Compound & Symmetry & System & Theory & Remark & Local moment on the Re atom (charge +2, in its PAW sphere) [μB] & Local moment on the Re atom (charge -1, in its PAW sphere) [μB] \\
\hline
MgZnSe$_2$ & No. 115 & substitutional rhenium on the zinc site (Re$_{\mathrm{Zn}}$), atomically ordered alloy & r2SCAN+rVV10 & the spin is unsure & 0.76 & 3.18 \\